Computed values

* SnZn₂Sc₃ (Cmmm): r²SCAN real dielectric function ε_1(633 nm) -0.43, imaginary relative permittivity (2nk) at 633 nm 22
* Y2SiTe (R-3m): r²SCAN+rVV10 real dielectric function ε_1(633 nm) 5.4, imaginary relative permittivity (2nk) at 633 nm 11